Simulation summary

formula; space group; functional; result
Ag2Cu3; R-3m; PET-OMat-S (machine-learned potential); "C44 26.92 GPa; Poisson's ratio ν_H in the Hill approximation 0.375; polycrystalline longitudinal sound velocity 4.071 km/s; transverse elastic wave velocity in the polycrystal 1.819 km/s; elastic Debye temperature θ_D 251.2 K"
Ga2Al5Sb7; I-4m2; DFT-PBEsol; "calculated maximum gap around the Fermi energy 0.729 eV; calculated occupied-unoccupied gap 0.729 eV"